Calculated properties

r2SCAN+rVV10 predicts that OsInGa in Fdd2 has an enthalpy of formation of 0.1 eV atom⁻¹.
r2SCAN+rVV10 predicts that trigonal CsNb3SnSb2 in P-3m1, #164 has an enthalpy of formation of -0.4 eV atom⁻¹.
r2SCAN+rVV10 gives ScSbO4 in P2/c an enthalpy of formation of -2.6 eV atom⁻¹.
r2SCAN+D4 predicts that trigonal BiAl2O3F3 in P31m, #157 has an enthalpy of formation of -3.1 eV atom⁻¹.
r2SCAN predicts that hexagonal CsB2C12 in P6/m, #175 has an enthalpy of formation of 0.0 eV atom⁻¹.
r2SCAN gives LiAl3SiB2O10 in P21 an enthalpy of formation of -3.0 eV atom⁻¹.
r2SCAN predicts that monoclinic NaLiBa2B12Se2 in C2/m, #12 has an enthalpy of formation of -0.6 eV atom⁻¹.
r2SCAN gives Zr4CoGa in P4/mcc an enthalpy of formation of -0.3 eV atom⁻¹.
r2SCAN+rVV10 gives Mg4HgS5 in I4/m an enthalpy of formation of -1.3 eV atom⁻¹.
r2SCAN+rVV10 gives trigonal Sc2Ge3Br6Cl6 in P-31m, #162 an enthalpy of formation of -1.5 eV atom⁻¹.
r2SCAN predicts that rhombohedral ZnGaPS in R3m, #160 has an enthalpy of formation of -0.7 eV atom⁻¹.
r2SCAN predicts that rhombohedral KZr2Ir2Pt2AlAs2 in R3m, #160 has an enthalpy of formation of -0.9 eV atom⁻¹.